{"formula": "CaAl2O4", "sg": "P21/c", "case": "at 300 K", "xc": "DFT (r2SCAN)", "percentage ratio of third-order to harmonic forces under classical thermal sampling": 15, "4ph percentage of the scattering rate of heat-carrying modes": 15, "off-diagonal contribution to lattice thermal conductivity in percent": 32}